Simulation summary

crystal; symmetry; functional; remark; energy of mixing from Ta2Au and Ta2Ag in the C2/m structure [meV/atom]
triclinic Ag3AuTa8; #1; rMS-RPBEl; doubtful: it includes the strain energy of another functional's geometry; -0.757